DFT results

VTi₄ZrN₆ (space group #1), neutral vacancy on the N sublattice (next to 3 Ti, 2 V and 1 Zr), supercell size: 36 atoms, reference: pure elements | PBEsol | formation enthalpy: 2.36 eV
Zr6GaAl (space group P-6m2) | rev-vdW-DF2 | density of states N(E) averaged over approximately EF ± 0.4 eV: 0.879 states/eV per atom
VNb₂O₆ (space group #12) | rSCAN | total magnetic moment per atom: 0.33 μ_B/atom
Lu4NiGa12 (space group Im-3m), Hf substituting for Lu, 1 in 8 | r2SCAN-L (remark: doubtful: it includes the strain energy of another functional's geometry) | substitutional energy: 0.95 eV
Cu₈Au₃ (space group #12) | r2SCAN+SOC | density of states N(E) averaged over approximately EF ± 0.4 eV: 0.289 states/eV per atom
Au₄Ni (100) (space group #87), 9.5 Å thick film | r2SCAN | average nearest-neighbour interatomic distance: 2.666 angstrom | z_max − z_min of the slab's atomic positions: 8.812 angstrom | minimum atomic pair distance r_min: 2.594 angstrom
Li₃PS₂O₂ (space group #42) | DSH | calculated Eg: 5.57 eV
AlAuNb₄C₂ (11-20) (space group #187), 6.2 Å thick film | r2SCAN | average nearest-neighbour interatomic distance: 2.243 angstrom | z_max − z_min of the slab's atomic positions: 4.615 angstrom | minimum atomic pair distance r_min: 2.030 angstrom
TiHf₂N₂ (001) (space group #12), 11.3 Å thick film | r2SCAN | electron work function: 3.12 eV
Al₄CuNiCo₂ (space group #123), neutral Ni on the Cu site, supercell size: 32 atoms, reference: pure elements | SevenNet-l3i5 (machine-learned potential) | formation enthalpy: -0.96 eV
Y8Si3Ge5O28 (space group P1) | r2SCAN (remark: doubtful: the cell isn't fully relaxed) | volume: 12.7 Å3/atom
HfBaS₃ (space group #167) | PBEsol (remark: without LO-TO splitting) | highest optical phonon frequency at Γ: 443 cm-1
AlGaCa₂ (space group #63), substitutional Pb on the Ga site, 1 out of 8 | r2SCAN | density of states N(E) averaged over approximately EF ± 0.4 eV: 0.560 states/eV per atom
defect chalcopyrite Ga₂ZnSe₄, substitutional In on the Zn site, 1 out of 5 | PBEsol | substitutional energy: 1.37 eV
Sr4Te3 (space group R-3m), (10-11) surface, 11.9 Å film | r2SCAN | average nearest-neighbour interatomic distance: 3.249 angstrom | z_max − z_min of the slab's atomic positions: 10.98 angstrom | minimum atomic pair distance r_min: 3.114 angstrom
Sn5Te7 (space group P-3m1), Bi substituting for Sn (site 2 of 3), 1 in 15 | HSE06 (remark: doubtful: it includes the strain energy of another functional's geometry) | substitutional energy: -0.02 eV